First-principles data

[SCAN+rVV10] tetragonal GaZn2Ti3 [P4/mmm, #123], +1.5% biaxial strain in the (001) plane: volume = 15.2 Å³ per atom
[r²SCAN+rVV10] Ni5Al3 [Cmmm], +1% biaxial strain in the (100) plane: volume = 11.3 Å³ per atom
[SevenNet-0 (machine-learned potential)] monoclinic Si6CSn2Ge3 [C2, #5], +0.8% biaxial strain in the (001) plane: volume = 21.0 Å³ per atom
[DFT (r2SCAN)] cubic La3MgO [Pm-3m, #221]: volume = 26.9 Å³ per atom